{"compound": "4H-SiC/SiO2 heterostructure formed on the polar faces (model no. 3)", "system": "O atom (bonded to 2 Si at 1.65 to 1.67 Å with an angle of 136°; 1.0 Å into the amorphous SiO2 from the interface at the Si face (0001) of 4H-SiC) in a stack", "method": "PBEsol ΔSCF on HSE06 geometries", "remark": "atoms' shifts narrowly missed their lab check; one small model of the interface", "O 1s binding energy shift relative to the average inside the amorphous SiO2 [eV]": -0.79, "initial-state contribution to the O 1s core-level shift relative to the mean line inside the amorphous SiO2 [eV]": 0.00, "final-state term of ΔE_B(O 1s) relative to the mean line inside the a-SiO2 [eV]": -0.79}
{"compound": "InGaZnO4", "space_group": "P2/m", "system": "Hf(In)-v(In) pair, Ga and Zn ordered in rows, charge -2, on the In site with 6 O at 2.15 to 2.21 Å and the In site with 6 O at 2.17 to 2.23 Å, atom: O with 1 Zn at 1.88 Å and 2 In at 2.06 Å, 2.4 Å from the defect", "method": "PBEsol ΔSCF on r²SCAN geometries", "remark": "such values missed their lab check", "O 1s core-level shift relative to the same site in the perfect crystal [eV]": -1.49, "O 1s XPS chemical shift vs. the mean of all oxygen sites in the defect-free crystal [eV]": -1.73}
{"compound": "amorphous indium gallium oxide with an atomic In:Ga ratio of 1:1", "system": "O atom (neighbours Ga at 1.89 Å (which has 5 O), In at 2.02 Å (6 O), In at 2.19 Å (5 O)), defect-free, quenched sample 1", "method": "HSE06 ΔSCF on r²SCAN geometries", "remark": "not checked against measurements; a learned potential made the glass", "O 1s core-level binding energy shift relative to the O average in the defect-free film [eV]": -0.61}
{"compound": "ordered Hf0.5Zr0.5O2", "space_group": "Pc", "system": "v(Hf) defect, polar orthorhombic phase, Hf and Zr in alternate (001) planes, charge -4, atom: O with 1 Zr at 1.96 Å and 1 Hf at 1.99 Å, 2.2 Å from the defect", "method": "r²SCAN ΔSCF", "remark": "such values missed their lab check", "O 1s core-level shift relative to the same site in the perfect crystal [eV]": -1.39, "O 1s XPS chemical shift vs. the mean of all oxygen sites in the defect-free crystal [eV]": -1.61, "O 1s initial-state CLS vs. the equivalent site in defect-free bulk [eV]": -1.23, "screening contribution to the O 1s binding-energy shift with respect to the corresponding site in the pristine crystal [eV]": -0.16}
{"compound": "α-quartz SiO2", "space_group": "P3221", "system": "Hf on Si's site next to interstitial F, charge -1, atom: O with 1 Si at 1.58 Å and 1 Hf at 1.97 Å, 2.0 Å from the defect", "method": "r²SCAN ΔSCF", "remark": "such values missed their lab check", "O 1s binding energy shift with respect to the pristine bulk [eV]": -2.54, "initial-state contribution to the O 1s core-level shift relative to the perfect crystal [eV]": -2.04, "ΔE_B(O 1s) due to final-state effects (vs. the pristine host) [eV]": -0.50}
{"compound": "amorphous indium gallium zinc oxide with an atomic ratio of In:Ga:Zn = 5:1:6", "system": "O atom (neighbours Zn at 1.97 Å (which has 4 O), Zn at 2.04 Å (4 O), In at 2.13 Å (4 O), In at 2.27 Å (6 O); 2.62 Å from the defect) at an O vacancy holding one H (charge +1; as H on metal; the missing O was bonded to 1 In, 1 Ga and 1 Zn; nearest metals Ga at 1.8 Å, In at 2.0 Å, Zn at 2.8 Å, In at 3.4 Å and Zn at 3.7 Å)", "method": "LAK ΔSCF on r²SCAN geometries", "remark": "not checked against measurements; a learned potential made the glass; without the cell's charged background, about 0.2 eV higher per unit of positive charge", "O 1s core-level binding energy shift relative to the O average in the defect-free film [eV]": 0.20}
{"compound": "amorphous indium gallium zinc oxide with an atomic ratio of In:Ga:Zn = 2:2:1", "system": "O atom (of a hydroxyl; neighbours In at 2.12 Å (which has 6 O), In at 2.25 Å (4 O), In at 2.43 Å (6 O); H at 0.969 Å; 0.97 Å from the defect) at interstitial H (charge -1; as a hydroxyl; nearest metals Ga at 2.7 Å, In at 2.7 Å, In at 2.8 Å, In at 2.9 Å and In at 3.1 Å)", "method": "r²SCAN ΔSCF", "remark": "a learned potential made the glass; metals trap two of the electrons, and in HSE06 such forms are almost never as stable as charge +1; without the cell's charged background, about 0.2 eV higher per unit of positive charge", "O 1s core-level binding energy shift relative to the O average in the defect-free film [eV]": 0.72}
{"compound": "amorphous HfO2 on amorphous Al2O3", "system": "O atom (bonded to 1 Al at 1.83 Å and 3 Hf at 2.12 to 2.30 Å; 2.6 Å from the defect's centre; 0.6 Å into the amorphous HfO2 from the interface) at an O vacancy (charge -2; 0.5 Å into the amorphous Al2O3 from the interface) in a stack", "method": "PBEsol ΔSCF on HSE06 geometries", "remark": "atoms' shifts narrowly missed their lab check; one small model of the interface", "O 1s CLS vs. mean BE inside defect-free a-HfO2 [eV]": 0.44, "initial-state O 1s CLS vs. the mean line of the defect-free a-HfO2 interior [eV]": 0.33, "final-state contribution to the O 1s core-level shift relative to the mean line inside defect-free amorphous HfO2 [eV]": 0.11}
{"compound": "monoclinic ZrO2", "space_group": "P2_1/c", "system": "Bi(Zr) defect, charge +1, atom: O with 1 Bi at 2.14 Å and 3 Zr at 2.21 to 2.31 Å, 2.1 Å from the defect", "method": "HSE06 ΔSCF on r²SCAN geometries", "remark": "such values missed their lab check", "O 1s core-level shift relative to the same site in the perfect crystal [eV]": 0.46, "O 1s XPS chemical shift vs. the mean of all oxygen sites in the defect-free crystal [eV]": 0.71}
{"compound": "amorphous indium gallium zinc oxide with an atomic ratio of In:Ga:Zn = 1:4:1", "system": "O atom (of a hydroxyl; neighbours Ga at 1.86 Å (which has 4 O), Zn at 2.02 Å (5 O); H at 0.969 Å; 0.97 Å from the defect) at interstitial H (charge +1; as a hydroxyl; nearest metals Ga at 2.3 Å, Zn at 2.5 Å, Ga at 2.5 Å, Ga at 2.5 Å and Zn at 2.8 Å)", "method": "LAK ΔSCF on r²SCAN geometries", "remark": "a learned potential made the glass; without the cell's charged background, about 0.2 eV higher per unit of positive charge", "O 1s core-level binding energy shift relative to the O average in the defect-free film [eV]": 1.53}
{"compound": "Ir(111), with a quarter layer of O in fcc hollows (2×2)", "system": "O atom (bonded to C) of intact adsorbed COS, coverage 0.98 per nm²", "method": "r²SCAN ΔSCF on r²SCAN+rVV10 geometries", "remark": "not checked against measurements; at best metastable, as a reacted form is lower", "O 1s XPS chemical shift referenced to O bonded to C in the free COS molecule after addition of the adsorbate-free surface's work function [eV]": -4.55, "O 1s CLS in the initial-state approximation, relative to O bonded to C in gas-phase COS, after addition of the adsorbate-free slab's work function [eV]": -0.98, "O 1s core-level shift minus its initial-state part, both relative to O bonded to C in gas-phase COS and with the adsorbate-free surface work function added [eV]": -3.57}
{"compound": "amorphous In2O3", "system": "O atom (neighbours In at 2.13 Å (which has 5 O), In at 2.24 Å (5 O), In at 2.29 Å (5 O), In at 2.52 Å (6 O); 2.71 Å from the defect) at an O vacancy (charge +2; the missing O was bonded to 3 In; nearest metals In at 2.2 Å, In at 2.4 Å, In at 2.6 Å, In at 3.2 Å and In at 3.6 Å)", "method": "HSE06 ΔSCF on r²SCAN geometries", "remark": "not checked against measurements; a learned potential made the glass; without the cell's charged background, about 0.2 eV higher per unit of positive charge", "O 1s core-level binding energy shift relative to the O average in the defect-free film [eV]": 0.23}
{"compound": "monoclinic HfO2(010) between TiN(001) electrodes", "system": "O atom (bonded to 1 Hf at 1.94 Å, 1 Ti at 2.00 Å and 1 Y at 2.10 Å; bonded to the added Y; 1.9 Å into the monoclinic HfO2(010) from the electrode's outer plane) at Y on Hf's site (2.8 Å into the monoclinic HfO2(010) from the electrode's outer plane) in a stack", "method": "r²SCAN ΔSCF", "remark": "atoms' shifts narrowly missed their lab check; one small model of the interface; the stack has a lower, rebuilt form; the shift's zero is unsure by a few tenths of an eV", "ΔE_B(O 1s) with respect to the mean E_B 3 to 5.5 Å from the metal in monoclinic HfO2(010) without the defect [eV]": -0.90}
{"compound": "HfO2 (monoclinic, (001) orientation) on SiO2 (amorphous)", "system": "O atom (bonded to 1 Si at 1.67 Å and 2 Hf at 2.12 to 2.32 Å; 3.0 Å from the defect's centre; 0.5 Å into the monoclinic HfO2 from the interface) at an O vacancy (charge 0; 1.8 Å into the monoclinic HfO2 from the interface) in a stack", "method": "HSE06 ΔSCF", "remark": "atoms' shifts narrowly missed their lab check; one small model of the interface", "E_B(O 1s, with defect) − E_B(O 1s, same atom without defect) [eV]": -0.06}
{"compound": "SiO2 on (111)-oriented Si", "system": "O atom (bonded to 2 Si at 1.62 to 1.64 Å with an angle of 120°; 1.6 Å from the defect's centre; 4.4 Å into the amorphous SiO2 from the interface) at a Si dangling bond (backed by three O) (charge 0; spin moment 1 μB; 4.8 Å into the amorphous SiO2 from the interface) in a stack", "method": "HSE06 ΔSCF", "remark": "atoms' shifts narrowly missed their lab check; one small model of the interface; the mean of any spin-split line", "E_B(O 1s, with defect) − E_B(O 1s, same atom without defect) [eV]": -0.11}
{"compound": "hydroxyl-covered monoclinic HfO2(-111) with OH densities of 2.3 nm⁻² (terminal) and 2.3 nm⁻² (bridging)", "system": "O atom (bonded to C and Si; accepting an H bond from O) of intact adsorbed Si(nPr)(OMe)3, coverage 0.76 per nm²", "method": "PBEsol ΔSCF on r²SCAN+rVV10 geometries", "remark": "not checked against measurements", "core-level O 1s binding-energy shift (relative to O bonded to C and Si in gaseous Si(nPr)(OMe)3) [eV]": -0.52}
{"compound": "Mo(110)-(2×1)-O (θ = 1/2, 3-fold hollow sites)", "system": "O atom (in C5H7O2; bonded to C, and to 3 Mo of the surface; one of 2 alike) of reacted acetylacetone (enol) (split into C5H7O2 (on Mo) and H (on Mo)), coverage 0.89 per nm²", "method": "r²SCAN ΔSCF on r²SCAN+rVV10 geometries", "remark": "not checked against measurements; other products may be lower", "core-level O 1s binding-energy shift (relative to O bonded to C in gaseous Hacac, after adding the adsorbate-free surface's work function) [eV]": 0.21, "initial-state part of the O 1s shift (relative to O bonded to C in gaseous Hacac, after adding the adsorbate-free surface's work function) [eV]": 3.23, "final-state (screening) part of the O 1s shift (relative to O bonded to C in gaseous Hacac, after adding the adsorbate-free surface's work function) [eV]": -3.02}
{"compound": "amorphous In-Ga oxide (In:Ga = 3:1)", "system": "O atom (neighbours Ga at 1.78 Å (which has 4 O), In at 2.15 Å (6 O), In at 2.15 Å (5 O); 3.81 Å from the defect) at interstitial H (charge -1; as H on metal; nearest metals In at 1.8 Å, In at 1.9 Å, Ga at 3.1 Å, In at 3.2 Å and In at 3.4 Å)", "method": "LAK ΔSCF on r²SCAN geometries", "remark": "not checked against measurements; a learned potential made the glass; usually not the lowest form at this charge; includes a lasting rearrangement of the glass; without the cell's charged background, about 0.2 eV higher per unit of positive charge", "O 1s core-level binding energy shift relative to the O average in the defect-free film [eV]": -0.07}
{"compound": "amorphous HfO2 on monolayer MoS2", "system": "O atom (bonded to 3 Hf at 1.98 to 2.23 Å; 1.4 Å from the defect's centre; 4.5 Å into the amorphous HfO2 from the interface) at interstitial H (charge +1; 3.7 Å into the amorphous HfO2 from the interface) in a stack", "method": "HSE06 ΔSCF on HSE06+D3(BJ) geometries", "remark": "atoms' shifts narrowly missed their lab check; one small model of the interface", "E_B(O 1s, with defect) − E_B(O 1s, same atom without defect) [eV]": 0.58}
{"compound": "amorphous In-Ga-Zn oxide (In:Ga:Zn = 3:1:2)", "system": "O atom (neighbours Ga at 1.84 Å (which has 4 O), Ga at 2.05 Å (5 O), Zn at 2.07 Å (5 O), In at 2.30 Å (4 O); 2.94 Å from the defect) at interstitial H (charge -1; as H on metal; nearest metals In at 1.7 Å, Ga at 2.9 Å, In at 3.0 Å, In at 3.4 Å and In at 3.4 Å)", "method": "r²SCAN ΔSCF", "remark": "not checked against measurements; a learned potential made the glass; usually not the lowest form at this charge; without the cell's charged background, about 0.2 eV higher per unit of positive charge", "O 1s core-level binding energy shift relative to the O average in the defect-free film [eV]": 0.17}
{"compound": "Si4O5N2 on Si(001)", "system": "O atom (bonded to 1 B at 1.37 Å and 1 Si at 1.68 Å with an angle of 150°; bonded to the added B; 0.7 Å into the amorphous Si4O5N2 from the interface) at a Si dangling bond (backed by two N and one O) with B in place of the Si (charge 0; 1.6 Å into the amorphous Si4O5N2 from the interface) in a stack", "method": "PBEsol ΔSCF on HSE06 geometries", "remark": "atoms' shifts narrowly missed their lab check; one small model of the interface", "E_B(O 1s, with defect) − E_B(O 1s, same atom without defect) [eV]": 0.32, "O 1s initial-state shift referenced to the same atom without the defect [eV]": 0.37, "O 1s ΔBE, final-state part (with defect minus without, same atom) [eV]": -0.05}
{"compound": "amorphous In-Ga oxide (In:Ga = 1:5)", "system": "O atom (of a hydroxyl; neighbours Ga at 1.98 Å (which has 5 O), Ga at 2.24 Å (5 O), In at 2.27 Å (6 O); H at 0.973 Å; 0.97 Å from the defect) at interstitial H (charge -1; as a hydroxyl; nearest metals Ga at 2.5 Å, In at 2.5 Å, Ga at 2.5 Å, Ga at 2.8 Å and In at 2.9 Å)", "method": "LAK ΔSCF on r²SCAN geometries", "remark": "a learned potential made the glass; metals trap two of the electrons, and in HSE06 such forms are almost never as stable as charge +1; without the cell's charged background, about 0.2 eV higher per unit of positive charge", "O 1s core-level binding energy shift relative to the O average in the defect-free film [eV]": 1.46}
{"compound": "wurtzite ZnO", "space_group": "P6_3mc", "system": "Mg(Zn)-Li(i) pair, charge +1, atom: O with 1 Li at 1.93 Å, 1 Mg at 2.00 Å and 3 Zn at 2.03 to 2.06 Å, 1.9 Å from the defect", "method": "r²SCAN ΔSCF", "remark": "such values missed their lab check", "O 1s binding energy shift with respect to the pristine bulk [eV]": 0.55, "initial-state contribution to the O 1s core-level shift relative to the perfect crystal [eV]": 0.39, "ΔE_B(O 1s) due to final-state effects (vs. the pristine host) [eV]": 0.16}
{"compound": "amorphous indium gallium zinc oxide with an atomic ratio of In:Ga:Zn = 2:1:3", "system": "O atom (neighbours Zn at 1.94 Å (which has 4 O), Zn at 1.99 Å (4 O), In at 2.10 Å (6 O), In at 2.25 Å (5 O); 2.75 Å from the defect) at an O vacancy holding one H (charge -1; as H on metal; the missing O was bonded to 2 In and 1 Zn; nearest metals Zn at 1.8 Å, In at 2.1 Å, In at 2.3 Å, In at 3.3 Å and In at 3.4 Å)", "method": "HSE06 ΔSCF on r²SCAN geometries", "remark": "not checked against measurements; a learned potential made the glass; metals trap two of the electrons, and in HSE06 such forms are almost never as stable as charge +1; includes a lasting rearrangement of the glass; without the cell's charged background, about 0.2 eV higher per unit of positive charge", "O 1s core-level binding energy shift relative to the O average in the defect-free film [eV]": 0.11}